* hydroxylated α-cristobalite SiO2(101) (single silanols, 4.9 OH/nm²), band of the bend of CH bonded to two C and Ru (mixed with the Si-O stretch of OH bonded to Ru and Si; the 5th highest in wavenumber of 5 such; 7 modes per cell) at the reacting site before the step O-Ru(C5H5)* + HCOOH → O-Ru(O2CH)* + CpH (earlier: RuCp2 binds at O-H and loses Cp as CpH), cell area 1.6 nm²: r2SCAN+rVV10 (remark: not checked against measurements) infrared band strength per cell for out-of-plane polarisation 74 km/mol